formula & symmetry & theory & remark & result \\
\hline
Y$_2$Mn$_2$Ge$_2$C & C2/m, No. 12 & r2SCAN & - & C$_{44}$ 87.7 GPa; C$_{55}$ 68.3 GPa; C$_{66}$ 62.5 GPa; C$_{15}$ 8.8 GPa; C$_{25}$ 8.7 GPa; C$_{35}$ -14.2 GPa \\
CoNi$_8$Cu$_2$ & C2/m, No. 12 & r2SCAN & - & formation enthalpy 0.0 eV per atom \\
MgRu$_2$B$_2$ & P4/mbm, No. 127 & r2SCAN & - & calculated energy gap 0.0 eV \\
TiNb$_6$Rh$_2$ & C2/m, No. 12 & r2SCAN & metallic, and in good metals electrons carry most of the heat & ratio of bulk to shear moduli (K/G) 2.82; compressional wave velocity 5.67 km/s; transverse acoustic velocity 2.78 km/s; Debye-averaged speed of sound 3.12 km/s; characteristic Debye temperature Θ 363 K; κ$_L$,min 0.95 W/m-K \\